Calculated properties

At the RPBE//r2SCAN+rVV10 level, the etch step (*Ge)GeH(OH)2 + H2O(g) → *GeH + GeH(OH)3(g) (H2O breaking the last Ge-Ge back bond) on Ge(111), with one H on each top Ge atom (1.25 nm² cell) (remark: not checked against measurements) shows an adsorption energy of the pre-reaction complex (negative if exothermic) of -0.15 eV, an energy of the separated products relative to the separated reactants of 0.00 eV, a reaction energy before product desorption (relative to isolated reactants) of 0.17 eV and a desorption energy E_des of the volatile product of -0.16 eV. According to HSE06-D3(BJ)//r2SCAN+rVV10 with a CCSD(T) cluster correction, the etch step (*O)3SiF + H2O(g) → (*O)2SiF(OH) + *OH (H2O breaking the Si-O back bond; biaxially strained by +4%) on α-cristobalite SiO2(101) with 4.9 single silanols per nm² (1.76 nm² cell) (remark: not checked against measurements; the reference surface relaxed to a lower form) has an adsorption energy of the pre-reaction complex (negative if exothermic) of -0.68 eV and a reaction energy ΔEr (product relative to isolated reactants) of 0.18 eV. According to RPBE//r2SCAN+rVV10, the etch step (*Ge)(*Si)(*SiCl)SiCl + Cl(g) → (*Si)(*SiCl)SiCl2 + *Ge• (Cl• breaking the Si-Ge back bond, from the Si side; Ge in place of one of the site's Si neighbours) on Si(100)-(2×1), with one Cl on each dimer atom (1.18 nm² cell) (remark: not checked against measurements; without the halogen atom's spin-orbit coupling) has an adsorption energy of the unreacted molecule (negative = exothermic) of -0.13 eV. At the HSE06-D3(BJ)//r2SCAN+rVV10 level, the reaction OH* + N2H4 → NHNH2* + H2O (surface group's replacement) on hydroxylated β-Ga2O3(010), with 5.8 terminal OH and 5.8 bridging OH per nm² (1.37 nm² cell) (remark: not checked against measurements) shows a precursor-state adsorption energy before reaction (negative = bound) of -1.40 eV, an overall reaction energy, from separated reactants to separated products of 0.64 eV, an energy change from the separated reactants to the separated products, at the energetically preferred site found of 0.10 eV, an energy of the adsorbed products relative to the separated reactants, before desorption of -0.32 eV and a desorption energy E_des (gaseous product) of 0.95 eV. According to HSE06-D3(BJ)//r2SCAN+rVV10, the reaction AsH3(g) → AsH2* + H* (dissociative adsorption; AsH2 goes to the In atom and H to the P atom) at two top atoms that face each other across a trough (bare In and bare P) on clean (110) surface of InP (1.47 nm² cell) (remark: not checked against measurements) has an energy of adsorption of the unreacted species (exothermic taken as negative) of -0.80 eV and a ΔE_rxn (separated reactants → product) of -0.90 eV. According to HSE06-D3(BJ)//r2SCAN+rVV10, the etch step NF3(g) → 2 F (each on 1 Hf) + NF (on 1 O), with the surface's Hf-O parted (NF3 breaking its N-F bond) on bare a-HfO2 (1.19 nm² cell) (remark: not checked against measurements; one patch of a glass that a learned potential made) has an adsorption energy of the unreacted molecule (negative = exothermic) of -0.47 eV and a ΔE from the separated reactants to the product of -4.85 eV. According to rev-vdW-DF2//r2SCAN+rVV10, the ligand transfer F* + SiHCl(CH3)2 → H* + SiFCl(CH3)2, which hands H to a top Al atom (originally bonded to 4 F and 2 O) on amorphous AlOF (1.39 nm² cell) (remark: not checked against measurements; one site of one small amorphous model; the starting site has a lower form) has an adsorption energy of the unreacted molecule (negative = exothermic) of -0.74 eV, a net reaction energy including product desorption, relative to the separated reactants of 0.49 eV and a ΔE from separated reactants to adsorbed products, prior to desorption of 0.74 eV. At the rev-vdW-DF2//r2SCAN+rVV10 level, the reaction Al(CH3)3(g) → Al(CH3)2* + CH3* (dissociative adsorption) at the two atoms of one dimer (bare As and bare As) on clean InAs(001)-β2(2×4) (the dimer is a top one, 2.96 nm² cell) (remark: not checked against measurements) shows a precursor-state adsorption energy before reaction (negative = bound) of -0.72 eV, a ΔE_rxn from the separated reactants to the product of -0.06 eV and an energy change from the separated reactants to the product, at the best site located of -0.63 eV. At the r2SCAN+rVV10 level, the reaction N-H* + Nb(OEt)5 → N-Nb(OEt)4* + EtOH (first ligand exchange) on β-Si3N4(0001) with respective NH2 and NH surface densities of 6.0 and 6.0 nm⁻² (1.50 nm² cell) (remark: not checked against measurements) shows an energy of adsorption of the unreacted species (exothermic taken as negative) of -1.37 eV, an energy of the separated products relative to the separated reactants of -0.11 eV, an E_rxn at the preferred site among those considered (non-interacting reactants to non-interacting products) of -0.20 eV, a reaction energy ΔEr before product desorption, referenced to the separated reactants of -0.70 eV and a desorption energy of the gaseous byproduct of 0.59 eV. At the ωB97M-V//r2SCAN+rVV10 level, the ligand transfer F* + TiCl4 → Cl* + TiFCl3, which hands Cl to a top Ga atom (originally bonded to 5 F) on amorphous form of GaF3 (1.39 nm² cell) (remark: not checked against measurements; a ligand has nearly transferred in the adsorbed state; one site of one small amorphous model) shows an adsorption energy of the unreacted molecule (negative = exothermic) of -1.39 eV. At the RPBE//r2SCAN+rVV10 level, the reaction Si2H6(g) → SiH3* + SiH3* (dissociative adsorption; SiH3 goes to the Ga atom and SiH3 to the As atom) at the two atoms of one dimer (bare Ga and bare As) on clean GaAs(001) with α-type c(4×4) reconstruction (the dimer is the middle one of its block, 1.28 nm² cell) (remark: not checked against measurements) shows a precursor-state adsorption energy before reaction (negative = bound) of 0.28 eV and a ΔE_rxn from the separated reactants to the product of -0.14 eV. According to HSE06-D3(BJ)//r2SCAN+rVV10, the etch step CCl4(g) → CCl3 (near the surface, with no covalent bond to it) + Cl (on 1 Zn), where the CCl3 is held as a cation (CCl4 breaking its C-Cl bond) on bare zinc-blende ZnS(110) (1.22 nm² cell) (remark: not checked against measurements) has an adsorption energy of the unreacted molecule (negative = exothermic) of -0.58 eV and a ΔE from the separated reactants to the product of 0.61 eV. According to RPBE//r2SCAN+rVV10, the ligand transfer F* + BF2Cl → Cl* + BF3, which hands Cl to a top Hf atom (originally bonded to 6 F) on HfF4(100) slab (1.52 nm² cell) (remark: not checked against measurements) has an adsorption energy of the unreacted molecule (negative = exothermic) of 0.67 eV, a net reaction energy including product desorption, relative to the separated reactants of -0.20 eV, a ΔE from separated reactants to adsorbed products, prior to desorption of 0.43 eV and a desorption energy of the product molecule of -0.63 eV. According to ωB97M-V//r2SCAN+rVV10, the reaction SiH4(g) → SiH3* + H* (dissociative adsorption; SiH3 goes to the N atom and H to the Ga atom) at two top atoms that face each other across a trough (bare Ga and bare N) on clean GaN(10-10) (1.32 nm² cell) (remark: not checked against measurements) has a precursor-state adsorption energy before reaction (negative = bound) of -0.49 eV and a ΔE_rxn from the separated reactants to the product of -1.93 eV. At the RPBE//r2SCAN+rVV10 level, the reaction SiH2Cl2 → SiH2Cl* + Cl* (dissociative adsorption) on pristine Cu(100) surface (1.01 nm² cell) (remark: not checked against measurements) shows a precursor-state adsorption energy before reaction (negative = bound) of 0.38 eV, a ΔE_rxn from the separated reactants to the product of -0.09 eV and an energy change from the separated reactants to the product, at the best site located of -0.26 eV. According to ωB97M-V//r2SCAN+rVV10, the ligand transfer F* + Zn(C2H5)2 → C2H5* + ZnF(C2H5), which hands C2H5 to a top Al atom (originally bonded to 2 O and 2 F) on amorphous Al2O3 surface with an F coverage of 7.2 nm⁻² (1.11 nm² cell) (remark: not checked against measurements; one patch of a glass that a learned potential made; the surface is metastable, as it has a lower form) has an adsorption energy of the unreacted molecule (negative = exothermic) of -0.85 eV, a net reaction energy including product desorption, relative to the separated reactants of 0.61 eV, a ΔE from separated reactants to adsorbed products, prior to desorption of -0.54 eV and a desorption energy of the product molecule of 1.15 eV. According to rev-vdW-DF2//r2SCAN+rVV10, the reaction OH* + H2S → SH* + H2O (surface group's replacement) on hydroxylated rutile SnO2(110) with 4.7 terminal and 4.7 bridging OH groups per nm² (1.29 nm² cell) (remark: not checked against measurements; sensitive to the slab's thickness) has a precursor-state adsorption energy before reaction (negative = bound) of -0.36 eV, an overall reaction energy, from separated reactants to separated products of -0.14 eV, an energy of the adsorbed products relative to the separated reactants, before desorption of -0.39 eV and a desorption energy E_des (gaseous product) of 0.25 eV. At the RPBE//r2SCAN+rVV10 level, the ligand transfer F* + SnCl4 → Cl* + SnFCl3, which hands Cl to a top Zr atom (originally bonded to 6 F) on β-ZrF4(-111) surface (1.80 nm² cell) (remark: not checked against measurements) shows an adsorption energy of the unreacted molecule (negative = exothermic) of 0.33 eV, a net reaction energy including product desorption, relative to the separated reactants of 0.64 eV, a ΔE from separated reactants to adsorbed products, prior to desorption of 1.47 eV and a desorption energy of the product molecule of -0.82 eV. According to HSE06-D3(BJ)//r2SCAN+rVV10, the ligand transfer F* + HBr → Br* + HF, which hands Br to a top Al atom (originally bonded to 5 F) on α-AlF3(01-12) at its fivefold site (1.92 nm² cell) (remark: not checked against measurements) has an adsorption energy of the unreacted molecule (negative = exothermic) of -0.93 eV. At the r2SCAN+rVV10 level, the reaction O-H* + InI3 → O-InI2* + HI (first ligand exchange) on hydroxylated bixbyite In2O3(111), OH_br density = 3.4 nm⁻² (br = bridging) (1.78 nm² cell) (remark: not checked against measurements) shows a precursor-state adsorption energy before reaction (negative = bound) of -2.53 eV, an overall reaction energy, from separated reactants to separated products of -0.32 eV and an energy change from the separated reactants to the separated products, at the energetically preferred site found of -0.41 eV. At the HSE06-D3(BJ)//r2SCAN+rVV10 with a ωB97M-V cluster correction level, the etch step H(g) → H (on the site's neighbour Ge), with the surface's Si-Ge parted (the first reaction of H• near the Si-Ge back bond of (*Ge)2SiCl2; once the site has reacted with 1 Cl2) on Cl/Si0.5Ge0.5(100)-(2×1) at a coverage of one Cl on each dimer atom (near the site: one Ge that starts bonded to Si at 2.37, Si at 2.39, Si at 2.42 and Ge at 2.47 Å, 1.22 nm² cell) (remark: not checked against measurements; includes the strain of a crowded layer; one random arrangement of the alloy) shows an adsorption energy of the pre-reaction complex (negative if exothermic) of 0.00 eV and a reaction energy ΔEr (product relative to isolated reactants) of -1.03 eV. At the ωB97M-V//r2SCAN+rVV10 level, the reaction AsH2C(CH3)3(g) + CH3* → AsHC(CH3)3* + CH4(g) (exchange with a surface group; the molecule's H atom bonds to the surface group's C atom, and the rest of the molecule stays on the surface) at a surface Al atom on otherwise clean (110)-oriented AlAs surface (a neighbouring As bears H, 1.36 nm² cell) (remark: not checked against measurements) shows a precursor-state adsorption energy before reaction (negative = bound) of -1.34 eV, an overall reaction energy, from separated reactants to separated products of -0.72 eV, an energy change from the separated reactants to the separated products, at the energetically preferred site found of -0.68 eV, an energy of the adsorbed products relative to the separated reactants, before desorption of -1.03 eV and a desorption energy E_des (gaseous product) of 0.31 eV. At the r2SCAN+rVV10 level, the etch step *GaF2 + HF(g) → *GaF2-F + H (on 1 P), where F is shared with Ga (HF splitting its H-F bond; once the site has reacted with 2 HF) on unpassivated GaP(110) surface (1.25 nm² cell) (remark: not checked against measurements) shows an adsorption energy of the unreacted molecule (negative = exothermic) of -0.86 eV and a ΔE from the separated reactants to the product of -0.97 eV. At the ωB97M-V//r2SCAN+rVV10 level, the etch step CF3I(g) → CF3 (on 1 O and 1 Ti) + I (on 1 Ti), with the surface's Ti-O parted (CF3I breaking its C-I bond) on adsorbate-free anatase TiO2(001) (1.28 nm² cell) (remark: not checked against measurements; the surface is metastable, as it has a lower form) shows an adsorption energy of the unreacted molecule (negative = exothermic) of -0.78 eV and a ΔE from the separated reactants to the product of -2.63 eV.